| compound | space group | theory | result |
|---|---|---|---|
| HfPtSi | Imm2, No. 44 | DFT-r2SCAN | density 13.51 g/cm^3; average nearest-neighbor distance 2.552 Å; a-axis lattice constant 4.069 Å; lattice parameter b 6.727 Å; c lattice constant 7.213 Å; min. NN distance for Pt 2.392 Å |
| ordered Hg0.5Zn0.5S0.5Se0.5 | Pmm2, No. 25 | DFT-r2SCAN | density 6.468 g/cm^3; average nearest-neighbor distance 2.439 Å; a-axis lattice constant 4.034 Å; lattice parameter b 4.090 Å; c lattice constant 5.867 Å; mean distance d_avg of the 4 nearest atoms from the Hg site 2.608 Å |
| Ga6AlP3Bi4 | R3m, No. 160 | DFT-r2SCAN | density 6.100 g/cm^3; average nearest-neighbor distance 2.522 Å; a-axis lattice constant 4.218 Å; c lattice constant 72.83 Å; mean distance d_avg of the 4 nearest atoms from the Bi site 2.678 Å |
| HfPd3 | Pm-3m, No. 221 | DFT-r2SCAN | density 13.10 g/cm^3; average nearest-neighbor distance 2.815 Å; mean bond length at the Hf site for 12-fold coordination 2.815 Å |